{"compound": "Au3TaTe4", "space_group": "P-43m", "system": "temperature: 600, bands: hse06, carriers: electrons, doping: 19", "method": "r²SCAN's bands fitted to HSE06's (with spin-orbit coupling)", "band gap of the bands used, in HSE06 with spin-orbit coupling [eV]": 1.65}
{"compound": "HgZnTe2", "space_group": "Pna21", "method": "r²SCAN's bands fitted to HSE06's (with spin-orbit coupling)", "band gap of the bands used, in HSE06 with spin-orbit coupling [eV]": 0.72}
{"compound": "LiTlS", "space_group": "P4/nmm, no. 129", "system": "temperature: 900, bands: hse06, carriers: electrons, doping: 19", "method": "r²SCAN's bands fitted to HSE06's (with spin-orbit coupling)", "band gap of the bands used, in HSE06 with spin-orbit coupling [eV]": 1.46}
{"compound": "sulvanite-type Cu3VTe4", "space_group": "P-43m", "system": "temperature: 300, bands: hse06, carriers: electrons, doping: 19", "method": "r²SCAN's bands fitted to HSE06's (with spin-orbit coupling)", "band gap of the bands used, in HSE06 with spin-orbit coupling [eV]": 1.00}
{"compound": "LuAu3O6", "space_group": "C2/m", "system": "temperature: 900, bands: hse06, carriers: electrons, doping: 19", "method": "r²SCAN's bands fitted to HSE06's (with spin-orbit coupling)", "band gap of the bands used, in HSE06 with spin-orbit coupling [eV]": 2.52}
{"compound": "Sr2HgSn", "space_group": "Fm-3m, no. 225", "system": "temperature: 600, bands: hse06, carriers: holes, doping: 19", "method": "r²SCAN's bands fitted to HSE06's (with spin-orbit coupling)", "band gap of the bands used, in HSE06 with spin-orbit coupling [eV]": 0.06}
{"compound": "Zn2SbAs", "space_group": "Pca21", "system": "temperature: 600, bands: hse06, carriers: holes, doping: 19", "method": "r²SCAN's bands fitted to HSE06's (with spin-orbit coupling)", "band gap of the bands used, in HSE06 with spin-orbit coupling [eV]": 0.47}
{"compound": "CuGaSi2As4", "space_group": "I-42m, no. 121", "system": "temperature: 600, bands: hse06, carriers: holes, doping: 19", "method": "r²SCAN's bands fitted to HSE06's (with spin-orbit coupling)", "band gap of the bands used, in HSE06 with spin-orbit coupling [eV]": 0.52}
{"compound": "Ag2GaAlTe4", "space_group": "I-42m, no. 121", "system": "temperature: 600, bands: hse06, carriers: electrons, doping: 19", "method": "r²SCAN's bands fitted to HSE06's (with spin-orbit coupling)", "band gap of the bands used, in HSE06 with spin-orbit coupling [eV]": 0.75}
{"compound": "ZnSbAs", "space_group": "P41212, no. 92", "system": "temperature: 600, bands: hse06, carriers: electrons, doping: 19", "method": "r²SCAN's bands fitted to HSE06's (with spin-orbit coupling)", "band gap of the bands used, in HSE06 with spin-orbit coupling [eV]": 1.35}
{"compound": "Ag2CdGeS4", "space_group": "P-42m, no. 111", "system": "temperature: 900, bands: hse06, carriers: holes, doping: 19", "method": "r²SCAN's bands fitted to HSE06's (with spin-orbit coupling)", "band gap of the bands used, in HSE06 with spin-orbit coupling [eV]": 1.43}
{"compound": "AgTe", "space_group": "Pbca, no. 61", "system": "temperature: 600, bands: hse06, carriers: electrons, doping: 19", "method": "r²SCAN's bands fitted to HSE06's (with spin-orbit coupling)", "band gap of the bands used, in HSE06 with spin-orbit coupling [eV]": 0.95}
{"compound": "CuIn3Se5", "space_group": "P1, no. 1", "method": "r²SCAN's bands fitted to HSE06's (with spin-orbit coupling)", "band gap of the bands used, in HSE06 with spin-orbit coupling [eV]": 1.12}
{"compound": "wurtzite CdTe", "space_group": "P63mc", "system": "temperature: 900, bands: hse06, carriers: electrons, doping: 19", "method": "r²SCAN's bands fitted to HSE06's (with spin-orbit coupling)", "band gap of the bands used, in HSE06 with spin-orbit coupling [eV]": 1.26}
{"compound": "Au3InO6", "space_group": "R-3m, no. 166", "system": "temperature: 900, bands: hse06, carriers: electrons, doping: 19", "method": "r²SCAN's bands fitted to HSE06's (with spin-orbit coupling)", "band gap of the bands used, in HSE06 with spin-orbit coupling [eV]": 3.14}
{"compound": "Cd2NiO4", "space_group": "C2/m, no. 12", "system": "temperature: 600, bands: hse06, carriers: holes, doping: 19", "method": "r²SCAN's bands fitted to HSE06's (with spin-orbit coupling)", "band gap of the bands used, in HSE06 with spin-orbit coupling [eV]": 1.39}
{"compound": "In2Te3S2", "space_group": "C2/m, no. 12", "system": "temperature: 300, bands: hse06, carriers: electrons, doping: 19", "method": "r²SCAN's bands fitted to HSE06's (with spin-orbit coupling)", "band gap of the bands used, in HSE06 with spin-orbit coupling [eV]": 1.20}